DFT results

[r2SCAN meta-GGA] zinc blende AlP, Nb-on-Al substitution (remark: the spin is unsure): N_unpaired (q = +2) = 0.0, N_unpaired (q = +1) = 1, N_unpaired (q = 0) = 2, local magnetic moment on the Nb atom in charge state +1, within its PAW sphere = 0.70 Bohr magnetons, local magnetic moment on the Nb atom in charge state 0, within its PAW sphere = 1.30 Bohr magnetons
[r2SCAN meta-GGA] YAG (Y₃Al₅O₁₂), K-on-Al substitution, 16a site, CN = 6 (O), d_avg = 1.92 Å (remark: a lower state may be missing): N_unpaired (q = -1) = 1, N_unpaired (q = -2) = 0.0
[r²SCAN+rVV10] gallium aluminum antimonide (GaAlSb₂) in P4̄m2, #115, Ta-on-Ga substitution, ordered phase of the alloy (remark: the spin is unsure): N_unpaired (q = +1) = 1, N_unpaired (q = 0) = 2, local magnetic moment on the Ta atom in charge state +1, within its PAW sphere = 0.68 Bohr magnetons, local magnetic moment on the Ta atom in charge state 0, within its PAW sphere = 1.22 Bohr magnetons
[r2SCAN meta-GGA] zircon-type ZrSiO₄, Mg-on-Si substitution: N_unpaired (q = +2) = 0.0, N_unpaired (q = +1) = 1, N_unpaired (q = 0) = 0.0, N_unpaired (q = -1) = 1, N_unpaired (q = -2) = 0.0
[r²SCAN+rVV10] magnesium zinc selenide (MgZnSe₂) in P4̄m2, #115, Re-on-Zn substitution, ordered phase of the alloy (remark: the spin is unsure): N_unpaired (q = +3) = 2, N_unpaired (q = +2) = 1, N_unpaired (q = +1) = 0.0, N_unpaired (q = 0) = 1, N_unpaired (q = -1) = 4, local magnetic moment on the Re atom in charge state +3, within its PAW sphere = 1.41 Bohr magnetons
[r2SCAN meta-GGA] magnesium zinc oxide (MgZnO₂) in Pmc2₁, #26, Ru at an interstitial site, ordered phase of the alloy (remark: the spin is unsure; a lower state may be missing): N_unpaired (q = +4) = 2, N_unpaired (q = +3) = 1, N_unpaired (q = +2) = 0.0, N_unpaired (q = +1) = 3, N_unpaired (q = 0) = 2, local magnetic moment on the Ru atom in charge state +4, within its PAW sphere = 1.47 Bohr magnetons
[r2SCAN meta-GGA] alpha-quartz GeO₂, Ce-on-Ge substitution: N_unpaired (q = +2) = 0.0, N_unpaired (q = +1) = 1, N_unpaired (q = 0) = 0.0, N_unpaired (q = -1) = 1, local magnetic moment on the Ce atom in charge state -1, within its PAW sphere = 0.81 Bohr magnetons
[r2SCAN meta-GGA] Al7BN8 in Cm, interstitial Mn, an ordered alloy (remark: a lower state may be missing): N_unpaired (q = +4) = 3, N_unpaired (q = +3) = 4, N_unpaired (q = +2) = 5, N_unpaired (q = +1) = 4, N_unpaired (q = -1) = 2, local magnetic moment on the Mn atom in charge state +4, within its PAW sphere = 2.74 Bohr magnetons
[r²SCAN+rVV10] alpha-MoO₃, Cu at an interstitial site (remark: the spin is unsure; a lower state may be missing): N_unpaired (q = +3) = 0.0, N_unpaired (q = +2) = 1, N_unpaired (q = +1) = 0.0, N_unpaired (q = 0) = 1, local magnetic moment on the Cu atom in charge state +2, within its PAW sphere = 0.62 Bohr magnetons, local magnetic moment on the Cu atom in charge state 0, within its PAW sphere = 0.05 Bohr magnetons
[r2SCAN meta-GGA] cubic La2O3 in Ia-3, W on La's site, on the 24d site with 6 O neighbours at a mean 2.45 Å (remark: the spin is unsure): N_unpaired (q = +3) = 0.0, N_unpaired (q = +2) = 1, N_unpaired (q = +1) = 0.0, N_unpaired (q = 0) = 1, N_unpaired (q = -1) = 2, local magnetic moment on the W atom in charge state +2, within its PAW sphere = 0.81 Bohr magnetons
[r²SCAN+rVV10] 3R-MoS₂ in R3m, #160, Pt at an interstitial site (remark: a lower state may be missing; the spin is unsure): N_unpaired (q = +1) = 1, N_unpaired (q = 0) = 0.0, local magnetic moment on the Pt atom in charge state +1, within its PAW sphere = 0.18 Bohr magnetons